Calculated properties

Crystal  System  Method  Reacting C-H distance at the transition state [Å]  Reacting H-Ru distance at the transition state [Å]  Reacting C-Ru distance at the transition state [Å]
Ru (0001), bare  reaction Hf(NMe2)4 → C8H23HfN4* + H* (by C-H scission; Hf(NMe2)4 = tetrakis(dimethylamido)hafnium) at a full inhibitor layer of trimethylamine (bound by NMe3 → C3H8N* + ½ H2; 3.2 per nm²), less one molecule per cell,, 1.57 nm² cell  r2SCAN+rVV10  1.56  1.68  2.36